First-principles data

Ir₂RhAg [Pmm2, #25] was studied in r2SCAN meta-GGA, where its DOS near EF (about ±0.2 eV) equals 0.994 states/eV per atom, its average electron speed at the Fermi level equals 3.636 10⁵ m/s, its polarization-averaged intraband plasma energy equals 5.676 eV and its direction-averaged ρλ equals 7.364 10⁻¹⁶ Ω m².
Ta2Ti2GeSi [P4mm] was studied in GGA-PBEsol, where its DOS near EF (about ±0.2 eV) equals 0.562 states/eV per atom, its modulus of rigidity (Hill average) equals 80.92 GPa, its Young's modulus E in the Hill approximation equals 211.7 GPa, its elastic stiffness coefficient c11 equals 244.8 GPa, its elastic stiffness coefficient c12 equals 185.4 GPa and its elastic stiffness coefficient c13 equals 108.2 GPa.
Within GGA-PBEsol, SrNiCuSi [P-6m2] is found to have a DOS near EF (about ±0.2 eV) of 0.473 states/eV per atom, a modulus of rigidity (Hill average) of 36.38 GPa, a Young's modulus E in the Hill approximation of 94.48 GPa, an elastic stiffness coefficient c11 of 184.7 GPa, an elastic stiffness coefficient c12 of 68.24 GPa and an elastic stiffness coefficient c13 of 28.93 GPa.
Within mBEEF, HfZrCN [I4₁md, #109] is found to have a DOS near EF (about ±0.2 eV) of 0.216 states/eV per atom.
Within GGA-PBEsol, Zr4GeSi [I422] is found to have a DOS near EF (about ±0.2 eV) of 0.509 states/eV per atom.
Within optB88-vdW, VIr₂Rh [P4/mmm, #123] (+1% isotropic strain within the (110) plane) is found to have a DOS near EF (about ±0.2 eV) of 0.588 states/eV per atom, an average electron speed at the Fermi level of 4.719 10⁵ m/s, a ΔE vs. the undeformed cell of 5.567 meV atom⁻¹ and a mean biaxial stress (tension positive) of 6.236 GPa.
LaY₂NO₂ [P-3m1, #164] was studied in GGA-PBEsol (remark: doubtful: the average over energy may be far from the value at the Fermi level itself, and can even change the other way), where its DOS near EF (about ±0.2 eV) equals 0.258 states/eV per atom.
Ga₂AlBSb₄ [P3m1, #156] (+2% isotropic strain within the (0001) plane) was studied in BLYP, where its DOS near EF (about ±0.2 eV) equals 0.068 states/eV per atom, its ΔE vs. the undeformed cell equals 7.164 meV atom⁻¹ and its mean biaxial stress (tension positive) equals 1.903 GPa.
Within r2SCAN meta-GGA, Y₄Ga₂N [I4/mmm, #139] is found to have a DOS near EF (about ±0.2 eV) of 0.468 states/eV per atom.
Within HSE06 hybrid DFT, ScIrCoGa [F-43m, #216] is found to have a DOS near EF (about ±0.2 eV) of 0.092 states/eV per atom, a modulus of rigidity (Hill average) of 110.0 GPa, a Young's modulus E in the Hill approximation of 275.9 GPa, an elastic stiffness coefficient c11 of 310.1 GPa, an elastic stiffness coefficient c12 of 125.7 GPa and an elastic stiffness coefficient c44 of 123.7 GPa.
V₃Rh₅ [Amm2, #38] was studied in HSE06 hybrid DFT (remark: doubtful: the average over energy may be far from the value at the Fermi level itself, and can even change the other way), where its DOS near EF (about ±0.2 eV) equals 0.641 states/eV per atom.
ZrRuNiSi₂ [I-4m2, #119] was studied in GGA-PBEsol, where its DOS near EF (about ±0.2 eV) equals 0.471 states/eV per atom, its modulus of rigidity (Hill average) equals 99.50 GPa, its Young's modulus E in the Hill approximation equals 255.6 GPa, its elastic stiffness coefficient c11 equals 300.3 GPa, its elastic stiffness coefficient c12 equals 146.9 GPa and its elastic stiffness coefficient c13 equals 136.2 GPa.